First-principles data

When MgZrIrIn(110) surface (space group #216) (slab thickness = 6.9 Å) is calculated with PBEsol, the E$_{surf}$ is 1.56 J m-2. When NbNiGe(100) surface (space group #62) (slab thickness = 9.4 Å) is calculated with vdW-DF3-opt1 (remark: doubtful: it includes the strain energy of another functional's geometry), the E$_{surf}$ is 2.89 J m-2. We ran LDA on low-cristobalite AlPO$_4$(110) surface (space group #20) (slab thickness = 5.1 Å) (remark: doubtful: it includes the strain energy of another functional's geometry) and found that its E$_{surf}$ is 0.66 J m-2. We ran vdW-DF3-opt1 on Y$_2$IrIn(110) surface (space group #123) (slab thickness = 12.1 Å) (remark: doubtful: it includes the strain energy of another functional's geometry) and found that its E$_{surf}$ is 1.21 J m-2. When Mo$_5$Pt$_4$(110) surface (space group #139) (slab thickness = 11.8 Å) is calculated with r2SCAN, the E$_{surf}$ is 2.30 J m-2. We ran HSE06 on TiNb$_2$Ru$_6$Al$_3$(001) surface (space group #71) (slab thickness = 19.4 Å) (remark: doubtful: it includes the strain energy of another functional's geometry) and found that its E$_{surf}$ is 2.83 J m-2. We ran BLYP on the (110) surface of YTi2Ru3 (space group P4/mmm) (4.4 Å film) (remark: doubtful: it includes the strain energy of another functional's geometry) and found that its E$_{surf}$ is 1.46 J m-2. When Zr$_3$As$_2$(100) surface (space group #62) (slab thickness = 10.5 Å) is calculated with LDA (remark: doubtful: it includes the strain energy of another functional's geometry), the E$_{surf}$ is 1.77 J m-2.